compound & space group & case & method & remark & isotropic ¹¹⁵In hyperfine coupling a [MHz] & axial ¹¹⁵In hyperfine coupling b (A∥ = a + 2b) [MHz] \\
\hline
cubic InP & F-43m & In-on-P antisite defect, charge +3, spin 1/2, about Cs symmetry, nucleus: In with 4 P at 2.54 to 2.57 Å, 6.52 Å from the atom with the most spin, mean of 2 alike & PBEsol on HSE06 geometries & this charge is never the stable one; the isotropic part lacks core polarization & 22.4 & 4.42 \\